## In₂TeSe (R3m, No. 160), atomically thin sheet, 3-layer slab
MACE-MPA-0+D3(BJ) (machine-learned potential) results
cleavage energy: 0.31 J/m²

## β-InSe (P63/mmc), sheet, 2 layers
PBE+D3(BJ) results
cleavage energy: 0.30 J/m²

## BP (Fmm2), sheet, 3 layers
rev-vdW-DF2 results
cleavage energy: 0.31 J/m²

## InS (C2/m, No. 12), atomically thin sheet, 2-layer slab
PBE+D3(BJ) results
cleavage energy: 0.56 J/m²